First-principles data

[transition-state theory on HSE06-D3(BJ)//r2SCAN+rVV10] non-crystalline SiO2 with 4.1 surface OH groups per square nanometer, reaction O-H* + SiMe3Cl → O-SiMe3* + HCl (SiMe3Cl = chlorotrimethylsilane), 1.45 nm² supercell, gas pressure 10 Pa (remark: r2SCAN+rVV10 missed its lab check on sticking probabilities; one patch of a glass that a learned potential made; the slab has a lower form): lg(r_net / s⁻¹) per site, competing pathways excluded, T = 150 °C = -8.4, lg(r_net / s⁻¹) per site, competing pathways excluded, T = 250 °C = -6.9, lg(r_net / s⁻¹) per site, competing pathways excluded, T = 350 °C = -5.9, lg(r_net / s⁻¹) per site, competing pathways excluded, T = 450 °C = -5.2
[transition-state theory on r2SCAN+rVV10] amorphous Al2O3 with 7.2 OH per nm², reaction CF3COOH → O2CCF3* + H*, 1.11 nm² cell, gas at 10 Pa (remark: this method missed its lab check on sticking probabilities; one patch of a glass that a learned potential made; other bonds change too; the product can fall back, so it assumes a further step that takes 1 s; the product is barely a minimum; the slab has a lower form; with estimated vibrations): lg(r_net / s⁻¹) per site, competing pathways excluded, T = 150 °C = -2.0, lg(r_net / s⁻¹) per site, competing pathways excluded, T = 250 °C = -2.4, lg(r_net / s⁻¹) per site, competing pathways excluded, T = 350 °C = -4.2, lg(r_net / s⁻¹) per site, competing pathways excluded, T = 450 °C = -5.6
[transition-state theory on optB88-vdW//r2SCAN+rVV10] bare TiN(100) slab, reaction [C6H6N]* + Mo(NtBu)2(NMe2)2 → NMe2* + [C6H6N]Mo(NtBu)2(NMe2) (Mo(NtBu)2(NMe2)2 = bis(tert-butylimido)bis(dimethylamido)molybdenum) at a full inhibitor layer of aniline (bound by aniline → C6H6N* + ½ H2; 4.5 per nm²), 1.78 nm² supercell, gas pressure 10 Pa (remark: not checked against measurements; from a constrained structure, not a true saddle; its electronic state is in doubt; the final products' energy is unknown; with estimated vibrations): lg(r_net / s⁻¹) per site, competing pathways excluded, T = 150 °C = -68.7, lg(r_net / s⁻¹) per site, competing pathways excluded, T = 250 °C = -57.0, lg(r_net / s⁻¹) per site, competing pathways excluded, T = 350 °C = -49.0
[transition-state theory on r2SCAN+rVV10] clean (111) surface of copper, reaction [C2H5O]* + RuCp2 → C5H5* + [C2H5O]Ru(C5H5) (RuCp2 = bis(cyclopentadienyl)ruthenium) at a full inhibitor layer of ethanol (bound by EtOH → C2H5O* + ½ H2; 4.7 per nm²), 1.48 nm² supercell, gas pressure 10 Pa (remark: not checked against measurements; a lower path may exist; an inhibitor lifts off the surface, over an unknown barrier; from a constrained structure, not a true saddle; the true top may be higher; with estimated vibrations): lg(r_net / s⁻¹) per site, competing pathways excluded, T = 150 °C = -28.7, lg(r_net / s⁻¹) per site, competing pathways excluded, T = 250 °C = -23.2, lg(r_net / s⁻¹) per site, competing pathways excluded, T = 350 °C = -19.4
[transition-state theory on HSE06-D3(BJ)//r2SCAN+rVV10] monoclinic ZrO2(-111), hydroxylated (4.5 bridging OH per nm²), reaction [C4H10O3P]H* + MoO2Cl2 → [C4H10O3P]MoO2Cl* + HCl at a full inhibitor layer of butylphosphonic acid (bound by BuPO3H2 + OH* → PC4H10O3* + H2O; 4.5 per nm²), 1.33 nm² supercell, gas pressure 10 Pa (remark: not checked against measurements; a chelated product may be lower; an unconfirmed saddle; the reference layer relaxed to a lower form; the separated products may be too high; with estimated vibrations): lg(r_net / s⁻¹) per site, competing pathways excluded, T = 250 °C = -2.7, lg(r_net / s⁻¹) per site, competing pathways excluded, T = 400 °C = -2.1, lg(r_net / s⁻¹) per site, competing pathways excluded, T = 550 °C = -1.7
[transition-state theory on optB88-vdW//r2SCAN+rVV10] clean (0001) surface of ruthenium, reaction [C5H14NSi]* + SiH(NMe2)3 → NMe2* + [C5H14NSi]SiH(NMe2)2* (SiH(NMe2)3 = tris(dimethylamino)silane) at a full inhibitor layer of (dimethylamino)trimethylsilane (bound by SiMe3(NMe2) → SiC5H14N* + ½ H2; 1.9 per nm²), 1.57 nm² supercell, gas pressure 10 Pa (remark: not checked against measurements; from a constrained structure, not a true saddle; the final products' energy is unknown; with estimated vibrations): lg(r_net / s⁻¹) per site, competing pathways excluded, T = 150 °C = -46.1, lg(r_net / s⁻¹) per site, competing pathways excluded, T = 250 °C = -38.1, lg(r_net / s⁻¹) per site, competing pathways excluded, T = 350 °C = -32.6
[transition-state theory on optB88-vdW//r2SCAN+rVV10] clean (110) surface of molybdenum, reaction HfCl4 → HfCl3* + Cl* at a full inhibitor layer of butylphosphonic acid (bound by BuPO3H2 → PC4H10O3* + ½ H2; 5.9 per nm²), 1.54 nm² supercell, gas pressure 10 Pa (remark: not checked against measurements; a higher saddle may lie on the way; a product has no bond to the surface, and might desorb; an inhibitor lifts off the surface, over an unknown barrier; from a constrained structure, not a true saddle; includes a rearrangement of the surface; the inhibitors move aside, over an unknown barrier; the product can fall back, so it assumes a further step that takes 1 s; the top may be a constrained point on the way into the layer; with estimated vibrations): lg(r_net / s⁻¹) per site, competing pathways excluded, T = 150 °C = -12.7, lg(r_net / s⁻¹) per site, competing pathways excluded, T = 250 °C = -10.4, lg(r_net / s⁻¹) per site, competing pathways excluded, T = 350 °C = -10.4
[transition-state theory on optB88-vdW//r2SCAN+rVV10] chlorinated m-HfO2(-111) (2.3 terminal Cl/nm², 6.9 bridging Cl/nm²), reaction Cl* + SiMe3(NMe2) → NMe2* + SiMe3Cl (SiMe3(NMe2) = (dimethylamino)trimethylsilane), 1.31 nm² supercell, gas pressure 10 Pa (remark: r2SCAN+rVV10 missed its lab check on sticking probabilities; includes the strain of a crowded layer): lg(r_net / s⁻¹) per site, competing pathways excluded, T = 150 °C = -29.5, lg(r_net / s⁻¹) per site, competing pathways excluded, T = 250 °C = -24.6, lg(r_net / s⁻¹) per site, competing pathways excluded, T = 350 °C = -21.2, lg(r_net / s⁻¹) per site, competing pathways excluded, T = 450 °C = -18.7
[transition-state theory on rev-vdW-DF2//r2SCAN+rVV10] amorphous Si3N4 with surface densities of 4.3 NH2 and 4.3 NH per nm², reaction Mo(CO)6 → Mo(CO)5* + CO at a full inhibitor layer of methanesulfonic acid (bound by MeSO3H + NH2* → CH3SO3* + NH3; 3.4 per nm²), less one molecule per cell,, 1.16 nm² supercell, gas pressure 10 Pa (remark: not checked against measurements; its edge-sharing tetrahedra may be unusually reactive; one patch of a glass that a learned potential made; the slab has a lower form; with estimated vibrations): lg(r_net / s⁻¹) per site, competing pathways excluded, T = 150 °C = -13.3, lg(r_net / s⁻¹) per site, competing pathways excluded, T = 250 °C = -10.8, lg(r_net / s⁻¹) per site, competing pathways excluded, T = 350 °C = -9.2
[transition-state theory on optB88-vdW//r2SCAN+rVV10] amorphous TiO2 with 4.1 OH per nm², reaction O-H* + TiCl4 → O-TiCl3* + HCl at a full inhibitor layer of aniline (bound by aniline + OH* → C6H6N* + H2O; 2.7 per nm²), less one molecule per cell,, 1.46 nm² cell, gas at 10 Pa (remark: not checked against measurements; one patch of a glass that a learned potential made; with estimated vibrations): lg(r_net / s⁻¹) per site, competing pathways excluded, T = 150 °C = 1.7, lg(r_net / s⁻¹) per site, competing pathways excluded, T = 250 °C = 3.8, lg(r_net / s⁻¹) per site, competing pathways excluded, T = 350 °C = 4.2
[transition-state theory on r2SCAN+rVV10] (0001) surface of wurtzite CoO bearing 5.7 bridging OH groups per square nanometre, representing cobalt native oxide, reaction [C6H5N]H* + Ru(EtCp)2 → [C6H5N]Ru(EtCp)* + EtCpH (Ru(EtCp)2 = bis(ethylcyclopentadienyl)ruthenium) at a full inhibitor layer of aniline (bound by aniline + OH* → C6H6N* + H2O; 3.6 per nm²), 1.40 nm² supercell, gas pressure 10 Pa (remark: not checked against measurements; from a constrained structure, not a true saddle; the final products' energy is unknown; with estimated vibrations): lg(r_net / s⁻¹) per site, competing pathways excluded, T = 150 °C = -57.8, lg(r_net / s⁻¹) per site, competing pathways excluded, T = 250 °C = -47.0, lg(r_net / s⁻¹) per site, competing pathways excluded, T = 350 °C = -39.6
[transition-state theory on rev-vdW-DF2//r2SCAN+rVV10] amorphous WO3 surface bearing 4.1 OH groups per square nanometer, a model of the native oxide on W metal, reaction O-H* + Si(nPr)(OMe)3 → O-Si(nPr)(OMe)2* + MeOH (Si(nPr)(OMe)3 = trimethoxy(propyl)silane), 1.46 nm² supercell, gas pressure 10 Pa (remark: this method missed its lab check on sticking probabilities; a higher saddle may lie on the way; an upper limit; no saddle was found; one patch of a glass that a learned potential made): lg(r_net / s⁻¹) per site, competing pathways excluded, T = 150 °C = 4.3, lg(r_net / s⁻¹) per site, competing pathways excluded, T = 250 °C = 4.3, lg(r_net / s⁻¹) per site, competing pathways excluded, T = 350 °C = 4.2, lg(r_net / s⁻¹) per site, competing pathways excluded, T = 450 °C = 4.2
[transition-state theory on r2SCAN+rVV10] clean (0001) surface of cobalt, reaction Hacac → C5H7O2* + H* (by C-H scission; Hacac = acetylacetone (enol)), 0.84 nm² supercell, gas pressure 10 Pa (remark: this method missed its lab check on sticking probabilities; assumes that the H is carried off): lg(r_net / s⁻¹) per site, competing pathways excluded, T = 150 °C = 4.4, lg(r_net / s⁻¹) per site, competing pathways excluded, T = 250 °C = 4.4, lg(r_net / s⁻¹) per site, competing pathways excluded, T = 350 °C = 4.3, lg(r_net / s⁻¹) per site, competing pathways excluded, T = 450 °C = 3.9
[transition-state theory on optB88-vdW//r2SCAN+rVV10] non-crystalline Ta2O5 with 4.7 surface OH groups per square nanometer, reaction O-H* + Ru(C6H6)(chd) → O-Ru(C6H6)(chd·H)* (Ru(C6H6)(chd) = (benzene)(1,3-cyclohexadiene)ruthenium), 1.27 nm² supercell, gas pressure 10 Pa (remark: r2SCAN+rVV10 missed its lab check on sticking probabilities; a lower path may exist; one patch of a glass that a learned potential made; the path runs on past a lower product; the product can fall back, so it assumes a further step that takes 1 s; the slab has a lower form): lg(r_net / s⁻¹) per site, competing pathways excluded, T = 150 °C = -6.0, lg(r_net / s⁻¹) per site, competing pathways excluded, T = 250 °C = -6.7, lg(r_net / s⁻¹) per site, competing pathways excluded, T = 350 °C = -8.0, lg(r_net / s⁻¹) per site, competing pathways excluded, T = 450 °C = -9.0
[transition-state theory on rev-vdW-DF2//r2SCAN+rVV10] bare NiSi(010), in the setting Pnma, whose b is the shortest axis, reaction MoCl5 → MoCl4* + Cl*, 1.13 nm² cell, gas at 10 Pa (remark: this method missed its lab check on sticking probabilities; an upper limit; no saddle was found; the slab has a lower form): lg(r_net / s⁻¹) per site, competing pathways excluded, T = 150 °C = 4.2, lg(r_net / s⁻¹) per site, competing pathways excluded, T = 250 °C = 4.1, lg(r_net / s⁻¹) per site, competing pathways excluded, T = 350 °C = 4.1, lg(r_net / s⁻¹) per site, competing pathways excluded, T = 450 °C = 4.1
[transition-state theory on rev-vdW-DF2//r2SCAN+rVV10] clean (110) surface of tungsten, reaction MoO2(acac)2 → MoO2(acac)* + acac* (MoO2(acac)2 = bis(acetylacetonato)dioxomolybdenum), 1.48 nm² supercell, gas pressure 10 Pa (remark: this method missed its lab check on sticking probabilities; a higher saddle may lie on the way; other bonds change too; the adsorbed molecule has a nearly broken bond; the product can fall back, so it assumes a further step that takes 1 s; with estimated vibrations): lg(r_net / s⁻¹) per site, competing pathways excluded, T = 150 °C = 3.2, lg(r_net / s⁻¹) per site, competing pathways excluded, T = 250 °C = 2.3, lg(r_net / s⁻¹) per site, competing pathways excluded, T = 350 °C = 1.7, lg(r_net / s⁻¹) per site, competing pathways excluded, T = 450 °C = 1.3